Si vacancy in Zn2Si2AsP3 (C2) was studied in HSE06 hybrid DFT, where its ε(2+/+) − E_v equals 0.35 eV, its E_c − ε(2+/+) equals 1.55 eV, its ε(+/0) − E_v equals 0.60 eV, its E_c − ε(+/0) equals 1.30 eV, its ε(0/2−) − E_v equals 1.66 eV and its E_c − ε(0/2−) equals 0.23 eV.
CrPdSbO₆ (100) (P4₂nm) (3 O termination above PdCrSb) was studied in r2SCAN+U, where its mean in-plane tensile surface stress equals 2.0 N/m.
A neutral aluminum vacancy (Vac_{Al}) in Al₄₅V₇ (C2/m) (under Al-rich conditions, 8j site with fractional coordinates 0.07, 0.32, 0.99) was studied in r2SCAN meta-GGA, where its defect formation energy without geometry optimisation equals 1.33 eV and its ΔM_tot equals 0.0 Bohr magnetons.
Within r2SCAN with HSE06 band edges, a selenium vacancy (V_{Se}) in La₂O₂Se (P3̄m1) is found to have an ε(2+/+) − E_v of 1.77 eV, an E_c − ε(2+/+) of 1.61 eV, an ε(+/0) − E_v of 2.83 eV and an E_c − ε(+/0) of 0.56 eV.
SnFeF₆ (101) (P1̄) (F termination above 2 F, from the bulk band edges) was studied in HSE06 hybrid DFT, where its ionization potential equals 7.24 eV.
Within r2SCAN meta-GGA, CaO₂ (111) (C2/c) (O termination above Ca, O and O, from the bulk band edges) is found to have an ionization potential of 4.65 eV.
GaPt₂Ca₂ (001) (C2/c) (a half-occupied layer of Ga termination above Ca) was studied in r2SCAN meta-GGA, where its workfunction equals 3.08 eV.
BiNi₂Y₅ (101) (I4/mcm) (a half-occupied layer of Y termination above Y and Ni) was studied in r2SCAN meta-GGA, where its mean in-plane tensile surface stress equals 0.6 N/m.
Within r2SCAN with HSE06 band edges, a copper antisite on the gold site (Cu_{Au}) in Ga₂AuCuO₄ (P6̄m2) (at the allowed chemical potentials that minimize its formation energy) (remark: Its formation energy is below zero at every Fermi level, so either the crystal takes up this defect in bulk, or a competing phase that would limit it isn't listed) is found to have a formation energy at the VBM for charge state 0 of -0.66 eV.
Nitrogen at the oxygen position (N_{O}) in Mo₃InLiO₈ (P3m1) (3d site at (0.5, 0.5, 0.32)) was studied in r2SCAN with HSE06 band edges, where its number of unpaired electrons (q = +1) equals 0.00, its number of unpaired electrons (q = 0) equals 1 and its number of unpaired electrons (q = -1) equals 0.00.
Within r2SCAN+rVV10 with HSE06 band edges, a hydrogen interstitial defect (Hᵢ) in InCdSbTe (R3m) (at the allowed chemical potentials that minimize its formation energy) is found to have a defect formation energy E^f for a mid-gap Fermi level of 1.46 eV.
Sulfur at the nitrogen position (S_{N}) in MgCN₂ (R3̄m) (at the allowed chemical potentials that minimize its formation energy) was studied in r2SCAN with HSE06 band edges, where its defect formation energy E^f for a mid-gap Fermi level equals 4.51 eV.